HSE06 ΔSCF on r2SCAN+rVV10 geometries gives a C atom (in C2H5S; bonded to 2 H, C and S) of reacted EtSH (split into C2H5S (on Zn) and H2O (with OH from the slab, with no bond to the surface)) on hydroxylated w-ZnO(10-10), 3.0 OH_t + 3.0 OH_b + 3.0 H2O per nm² (coverage 0.75 per nm²) (remark: its lab check passed, but had no case like this; other products may be lower) a BE(C 1s) relative to E_vac of the surface prior to adsorption (single-line experimental calibration) of 289.76 eV.
PBEsol ΔSCF on r2SCAN+rVV10 geometries gives a C atom (bonded to 3 H and N; one of 6 alike) of intact adsorbed Al(NMe2)3 on amorphous HfO2 with a surface OH density of 6.7 nm⁻² (coverage 0.84 per nm²) (remark: its lab check passed, but had no case like this; one small patch, and a learned potential made the glass; at best metastable, as a reacted form is lower) a BE(C 1s) relative to E_vac of the surface prior to adsorption (single-line experimental calibration) of 289.88 eV.